crystal  theory  remark  result
CO(ads) → C(ads) + O(ads) on Mo(110)  harmonic transition-state theory on rev-vdW-DF2  this method missed its lab check on barriers  log10 k_fwd (s⁻¹) at 200 °C 3.9; log10 k_fwd (s⁻¹) at 300 °C 5.4; log10 k_fwd (s⁻¹) at 400 °C 6.4; log10(k_rev/s⁻¹) at 300 °C, per site at unit coverages -9.0; log10 of the fraction of gas-phase collisions with the surface that lead to reaction at 300 °C 0.0
the reaction CH3NCCH2* + O* → CH3NCCH* + OH* on Ru(10-11)  harmonic transition-state theory on RPBE//rev-vdW-DF2  -  log10 of the forward rate constant in s⁻¹ at 200 °C, per site at unit coverages -2.0; log10 of the forward rate constant in s⁻¹ at 300 °C, per site at unit coverages 0.7; log10 of the forward rate constant in s⁻¹ at 400 °C, per site at unit coverages 2.5; log10(k_rev/s⁻¹) at 300 °C, per site at unit coverages 3.0